| compound | space group | case | method | result |
|---|---|---|---|---|
| Ga2B2N3P | P3m1, No. 156 | - | PET-OMat-S (machine-learned potential) | C11 199.5 GPa; C12 219.1 GPa; C13 73.47 GPa; C33 451.2 GPa; C44 19.79 GPa |
| ReMoS2Te2 | P3m1, No. 156 | (0001) plane strained biaxially by -2% | PBE+D3(BJ) | theoretical band gap 0.00 eV |